When the (10-10) facet of Zn6CuHf2 (space group P-3m1) (9.2 Å thin film) is calculated with r2SCAN+D3(BJ)-ATM+SOC, the work function is 3.95 eV.
We ran MS-B86bl on the (1 0 0) facet of CaBe2Ge2-type Pd2SrSb2 (9.3 Å thin film) and found that its work function is 3.79 eV.
When the (1 0 0) facet of In4Hf3 (space group P4/mbm) (15.2 Å thin film) is calculated with N12, the work function is 3.52 eV.
We ran GGA-PBEsol on a (101) film of Pt3Ga (about 9 Å thick, with Ni for the outermost Pt) and found that its work function is 4.96 eV.